Calculated properties

compound  symmetry  system  theory  remark  work function φ [eV]
monoclinic Au2La3Si4 (010)  No. 12  4.2 Å film  DFT (PBEsol)  -  3.7
orthorhombic PtMo5Nb6 (001)  No. 71  20.3 Å film  DFT (PBEsol)  -  4.7
ScAu8Ag2  -  (100) film, about 14 Å thick (on the ordered crystal's own axes), with Cu for the outermost Ag  r2SCAN meta-GGA  -  4.6
rhombohedral Pd2PtGe4 (11-20)  No. 166  5.9 Å film  HSE06 hybrid DFT  -  4.7
tetragonal Os2GdSi2 (100)  No. 139  4.1 Å film  HSE06 hybrid DFT  -  4.5
Mg3Y3PtPd2  P-62m  (10-10) surface, 6.3 Å film  r2SCAN+SOC  -  3.1
hexagonal NiCoRu2 (11-20)  No. 187  5.2 Å film  r2SCAN meta-GGA  doubtful  4.4
hexagonal ZrMgSe2 (10-10)  No. 194  9.6 Å film  r2SCAN+D3(BJ)+SOC  -  3.8